Simulation summary

At the rev-vdW-DF2//r2SCAN+rVV10 level, the etch step (*Si)2(*SiH)SiF + HCl(g) → (*Si)(*SiH)SiClF + *SiH (HCl breaking the Si-Si back bond) on Si(100)-(2×1) passivated with one H per dimer atom (two per dimer) (1.18 nm² surface cell) (remark: not checked against measurements) shows a ΔE_ads before reaction (negative if bound) of -0.25 eV and a reaction energy relative to the separated reactants of -0.39 eV.